Calculated properties

(110)-oriented cubic Sc-Cu-Al compound ScCu2Al surface (space group Fm-3m), film thickness 4.3 Å by MACE-MPA-0 (machine-learned potential) => surface energy 1.31 J/m2
tetragonal potassium sodium lithium telluride K2NaLiTe2 (space group P-4m2) by hybrid DFT (HSE06) => calculated widest gap near the Fermi level 3.037 eV, calculated gap between filled and empty levels 3.037 eV
trigonal barium tantalum niobium oxide Ba5Ta3NbO15 (space group P3m1) by DFT (r2SCAN) => volume 14.4 Å³/atom
MgRh2 (space group P63/mmc) by DFT (PBEsol) => formation energy -0.26 eV/atom